Computed values

Q: What does RPBE + dilute-defect thermodynamics give for CaSi2 (space group R-3m) (0.2 at.% excess Si) (remark: the same calculation in r2SCAN missed its lab check on diffusion in compounds; a lower path may exist; may not be converged with the cell's size)?
A: The effective activation energy for diffusion along c via the Ca antisite-vacancy pair at 300 °C (formation + migration) is 8.06 eV.